wurtzite AlN in P63mc, Sc on Al's site next to a vacancy of N, charge -2, spin 1/2, about C1 symmetry, nucleus: Al with 3 N at 1.95 to 1.97 Å, 2.81 Å from the atom with the most spin; r2SCAN on HSE06 geometries (remark: the isotropic part lacks core polarization); ²⁷Al isotropic hyperfine coupling constant: 170 MHz; axial part b of the aluminum-27 hyperfine interaction (A∥ = A_iso + 2b): 13.6 MHz